Calculated properties

| formula | symmetry | case | theory | ¹⁷O principal hyperfine coupling constant (smallest in magnitude) [MHz] | principal component of A(¹⁷O) with the second-largest magnitude [MHz] | oxygen-17 hyperfine interaction tensor eigenvalue farthest from zero [MHz] | core contribution to the ¹⁷O Fermi contact term [MHz] |
|---|---|---|---|---|---|---|---|
| ordered Hf0.5Zr0.5O2 | Pc | Co incorporated on the Hf sublattice, polar orthorhombic phase, Hf and Zr in alternate (001) planes, charge -3, spin 1, about C1 symmetry, nucleus: O with 2 Zr at 1.97 to 2.04 Å, 1 Co at 2.02 Å and 1 Hf at 2.88 Å, 2.02 Å from the atom with the most spin | hybrid DFT (HSE06) | -8.76 | -9.35 | -15.6 | 1.09 |